Calculated properties

At the r2SCAN+U level, Cs2InO12Pu3 in C2/m shows a Pu 6d orbital occupancy per atom of 1.6, a VBM-referenced center of mass of the occupied Pu 6d partial DOS of -3.59 eV, a Pu 5f orbital occupancy per atom of 4.7, a VBM-referenced center of mass of the occupied Pu 5f partial DOS of -1.99 eV, an O 2p orbital occupancy per atom of 4.5 and a VBM-referenced center of mass of the occupied O 2p partial DOS of -2.55 eV.
At the r²SCAN level, Ga4Y3Zn7 in C2/m shows an intraband plasma frequency of 3.49 eV, a √⟨v_F²⟩ of 5.67 ×10⁵ m/s, a ρλ of 24.8 ×10⁻¹⁶ Ω m², a minimum plasma frequency of 2.86 eV, a highest plasma frequency ωp in any direction of 4.14 eV and a figure of merit ρλ along the optimal transport axis of 17.9 ×10⁻¹⁶ Ω m².
At the r²SCAN level, Mg8Mn in I4/mmm shows a Mn 3d PDOS at EF (states/eV/Mn atom) of 0.65.
According to r²SCAN, AgLaS3Sr in Pnma has a m*h,∥c of 0.55 mₑ, a mh* (∥ b) of 1.2 mₑ and a hole mass along the a-axis of 1.5 mₑ.
According to r²SCAN, O6PScZn2 in C2/c has a density-of-states mass of conduction electrons of 0.46 mₑ, a NC (300 K) of 7.9e+18 per cm³, an energy separation between the two lowest conduction bands of 1.08 eV, a hole effective mass of 1.7 mₑ, a mdh* of 2.6 mₑ and a Nv at 300 K of 1.1e+20 per cm³.
At the r²SCAN level, Mg6Pt2Sn in Immm shows an absorption cross section per unit volume of a small sphere in water from 400 to 700 nm of 18 μm²/μm³ and an absorption cross section per unit volume of a small sphere in water from 700 to 1350 nm of 3.0 μm²/μm³.
At the r2SCAN + spin-orbit coupling level, C18H18Br2N2O2 in P-1 shows a r2SCAN+SOC band gap of 3.66 eV.
According to r²SCAN, ordered TiGe0.25Si1.75 in I212121 has a Ti 3d orbital occupancy per atom of 3.2, a centroid of the occupied Ti 3d PDOS (EF = 0) of -1.88 eV, a Ge 4s orbital occupancy per atom of 1.4, a centroid of the occupied Ge 4s PDOS (EF = 0) of -8.65 eV, a Ge 4p orbital occupancy per atom of 2.8 and a centroid of the occupied Ge 4p PDOS (EF = 0) of -3.96 eV.